Calculations on Hf1 N4 Ti2 Zr1 (space group C2/m, monoclinic) with RPBE (remark: doubtful: it includes the strain energy of another functional's geometry) yield a ΔH_f of -1.50 eV atom⁻¹.
Calculations on Au3 Mo2 Pt3 (space group P4mm, tetragonal) with GGA-PBE yield a ΔH_f of 0.23 eV atom⁻¹.
With RPBE, we obtain for ordered Hf0.25Ti0.75O2 (space group Immm, orthorhombic) a ΔH_f of -3.03 eV atom⁻¹.
Calculations on HfSnW2O10 (space group Pm) with rSCAN (remark: doubtful: it includes the strain energy of another functional's geometry) yield a ΔH_f of -2.39 eV atom⁻¹.